- amorphous oxide of Ga and Zn in the atomic ratio 5:1, Ga atom (bonded to 4 O; to 5 O without the defect; 2.64 Å from the defect) at an O vacancy holding two H (charge +2; as one H on metal and a hydroxyl; the missing O was bonded to 3 Ga; nearest metals Ga at 1.6 Å, Ga at 2.6 Å, Ga at 3.0 Å, Ga at 3.3 Å and Ga at 3.3 Å): HSE06 on r²SCAN geometries (remark: such values missed their lab check; a learned potential made the glass) quadrupole coupling C_Q of ⁷¹Ga 22.2 MHz
- amorphous In-Ga oxide (In:Ga = 3:1), Ga atom (bonded to 6 O; 3.49 Å from the defect) at an O vacancy (charge 0; the missing O was bonded to 4 In; nearest metals In at 1.7 Å, In at 2.3 Å, In at 2.6 Å, In at 2.7 Å and Ga at 2.9 Å): DFT-r2SCAN (remark: such values missed their lab check; a learned potential made the glass; it may ionize in a larger cell) quadrupole coupling C_Q of ⁷¹Ga 20.5 MHz, field-gradient asymmetry η 0.24
- non-crystalline In–Ga–Zn oxide with [In]:[Ga]:[Zn] = 3:1:2, Ga atom (neighbours O at 1.80, 1.89 and 1.90 Å; H at 1.60 Å; nearest metal Zn at 3.05 Å; 1.6 Å from the defect) at an O vacancy holding one H (charge -1; as H on metal; the missing O was bonded to 3 In and 1 Ga; nearest metals In at 2.0 Å, Ga at 2.1 Å, In at 2.2 Å, In at 2.2 Å and Zn at 3.3 Å): DFT-r2SCAN (remark: such values missed their lab check; a learned potential made the glass; it may ionize in a larger cell; metals trap two of the electrons, and in HSE06 such forms are almost never as stable as charge +1) quadrupole coupling C_Q of ⁷¹Ga 26.5 MHz, field-gradient asymmetry η 0.71
- amorphous oxide of Ga and Zn in the atomic ratio 2:1, Ga atom (bonded to 5 O; 2.40 Å from the defect) at interstitial H (charge +1; as a hydroxyl; nearest metals Ga at 2.4 Å, Zn at 2.5 Å, Ga at 2.6 Å, Ga at 3.0 Å and Ga at 3.1 Å): DFT-r2SCAN (remark: such values missed their lab check; a learned potential made the glass) quadrupole coupling C_Q of ⁷¹Ga -18.8 MHz, field-gradient asymmetry η 0.48
- amorphous oxide of In and Ga in the atomic ratio 1:2, Ga atom (bonded to 4 O; 2.70 Å from the defect) at an O vacancy holding one H (charge -1; as H on metal; the missing O was bonded to 3 Ga; nearest metals Ga at 1.9 Å, Ga at 2.1 Å, Ga at 2.4 Å, Ga at 2.7 Å and Ga at 3.4 Å): HSE06 on r²SCAN geometries (remark: such values missed their lab check; a learned potential made the glass; it may ionize in a larger cell; metals trap two of the electrons, and in HSE06 such forms are almost never as stable as charge +1) quadrupole coupling C_Q of ⁷¹Ga -22.9 MHz
- non-crystalline In–Ga–Zn oxide with [In]:[Ga]:[Zn] = 2:3:1, Ga atom (bonded to 4 O; 2.56 Å from the defect) at an O vacancy holding two H (charge 0; as two H on metals; the missing O was bonded to 2 In and 2 Ga; nearest metals Ga at 2.2 Å, In at 2.3 Å, In at 2.4 Å, Ga at 2.5 Å and In at 3.4 Å): HSE06 on r²SCAN geometries (remark: such values missed their lab check; a learned potential made the glass) quadrupole coupling C_Q of ⁷¹Ga -36.1 MHz
- amorphous Ga<sub>2</sub>O<sub>3</sub>, Ga atom (bonded to 4 O; to 5 O without the defect; 2.23 Å from the defect) at an O vacancy (charge +2; the missing O was bonded to 3 Ga; nearest metals Ga at 2.1 Å, Ga at 2.1 Å, Ga at 2.2 Å, Ga at 3.1 Å and Ga at 3.1 Å): LAK on r²SCAN geometries (remark: such values missed their lab check; a learned potential made the glass) quadrupole coupling C_Q of ⁷¹Ga 18.6 MHz
- amorphous oxide of In and Ga in the atomic ratio 1:1, Ga atom (bonded to 4 O; to 5 O without the defect; 3.95 Å from the defect) at an O vacancy with one H 2.1 Å away (charge -1; as H on metal; the missing O was bonded to 2 In and 1 Ga; the metals nearest to the vacant site are Ga at 1.6 Å, In at 2.0 Å, In at 2.2 Å, In at 3.7 Å and Ga at 3.7 Å): DFT-r2SCAN (remark: such values missed their lab check; a learned potential made the glass; it may ionize in a larger cell; metals trap two of the electrons, and in HSE06 such forms are almost never as stable as charge +1) quadrupole coupling C_Q of ⁷¹Ga 20.9 MHz, field-gradient asymmetry η 0.54
- amorphous In-Ga-Zn oxide (In:Ga:Zn = 1:2:1), Ga atom (with a share of the trapped electrons; neighbours O at 1.89, 1.94 and 1.95 Å; nearest metal In at 2.81 Å; 1.81 Å from the defect) at an O vacancy with one H 3.9 Å away (charge -1; as H on metal; the missing O was bonded to 1 In, 2 Ga and 1 Zn; the metals nearest to the vacant site are Ga at 1.8 Å, In at 2.0 Å, In at 2.2 Å, Zn at 2.5 Å and In at 3.2 Å): LAK on r²SCAN geometries (remark: such values missed their lab check; a learned potential made the glass; the structure isn't a minimum in HSE06; metals trap two of the electrons, and in HSE06 such forms are almost never as stable as charge +1) quadrupole coupling C_Q of ⁷¹Ga -20.0 MHz, field-gradient asymmetry η 0.53
- non-crystalline In–Ga–Zn oxide with [In]:[Ga]:[Zn] = 3:2:1, Ga atom (bonded to 4 O; 2.52 Å from the defect) at interstitial H (charge -1; as a hydroxyl; nearest metals Ga at 2.4 Å, Ga at 2.5 Å, Zn at 2.5 Å, In at 2.7 Å and In at 2.7 Å): LAK on r²SCAN geometries (remark: such values missed their lab check; a learned potential made the glass; it may ionize in a larger cell; metals trap two of the electrons, and in HSE06 such forms are almost never as stable as charge +1) quadrupole coupling C_Q of ⁷¹Ga 18.6 MHz
- amorphous oxide of In and Ga in the atomic ratio 1:5, Ga atom (bonded to 5 O; to 4 O without the defect; 2.41 Å from the defect) at interstitial H (charge +1; as a hydroxyl; nearest metals Ga at 2.4 Å, Ga at 2.6 Å, Ga at 2.7 Å, In at 2.8 Å and In at 2.9 Å): DFT-r2SCAN (remark: such values missed their lab check; a learned potential made the glass; the sign means little, as η is near 1) quadrupole coupling C_Q of ⁷¹Ga -17.3 MHz, field-gradient asymmetry η 0.90
- non-crystalline In–Ga–Zn oxide with [In]:[Ga]:[Zn] = 1:3:6, Ga atom (bonded to 4 O; to 5 O without the defect; 3.22 Å from the defect) at an O vacancy holding two H (charge +2; as one H on metal and a hydroxyl; the missing O was bonded to 1 Ga and 3 Zn; nearest metals Ga at 1.6 Å, Zn at 2.1 Å, Zn at 2.1 Å, Zn at 2.6 Å and In at 3.4 Å): LAK on r²SCAN geometries (remark: such values missed their lab check; a learned potential made the glass) quadrupole coupling C_Q of ⁷¹Ga 25.9 MHz
- amorphous In-Ga-Zn oxide (In:Ga:Zn = 1:4:1), Ga atom (bonded to 5 O; 3.21 Å from the defect) at an O vacancy (charge +2; the missing O was bonded to 3 In and 1 Ga; nearest metals In at 2.4 Å, In at 2.5 Å, In at 2.5 Å, Ga at 2.5 Å and Ga at 3.2 Å): LAK on r²SCAN geometries (remark: such values missed their lab check; a learned potential made the glass; includes a lasting rearrangement of the glass) quadrupole coupling C_Q of ⁷¹Ga -30.6 MHz
- amorphous oxide of Ga and Zn in the atomic ratio 1:1, Ga atom (bonded to 4 O; 2.71 Å from the defect) at interstitial H (charge +1; as a hydroxyl; nearest metals Zn at 2.4 Å, Zn at 2.4 Å, Zn at 2.6 Å, Ga at 2.7 Å and Zn at 2.7 Å): DFT-r2SCAN (remark: such values missed their lab check; a learned potential made the glass; includes a lasting rearrangement of the glass) quadrupole coupling C_Q of ⁷¹Ga 9.4 MHz, field-gradient asymmetry η 0.88
- amorphous InGaZnO<sub>4</sub>, Ga atom (bonded to 5 O; 3.59 Å from the defect) at an O vacancy holding one H (charge -1; as H on metal; the missing O was bonded to 1 In, 1 Ga and 1 Zn; nearest metals Ga at 1.7 Å, Zn at 1.7 Å, In at 2.4 Å, Ga at 2.6 Å and In at 2.9 Å): LAK on r²SCAN geometries (remark: such values missed their lab check; a learned potential made the glass; it may ionize in a larger cell; metals trap two of the electrons, and in HSE06 such forms are almost never as stable as charge +1; the sign means little, as η is near 1) quadrupole coupling C_Q of ⁷¹Ga -10.9 MHz
- amorphous In-Ga oxide (In:Ga = 2:1), Ga atom (bonded to 4 O at 1.84 to 1.88 Å), defect-free, quenched sample 7: LAK on r²SCAN geometries (remark: such values missed their lab check; a learned potential made the glass) quadrupole coupling C_Q of ⁷¹Ga 29.3 MHz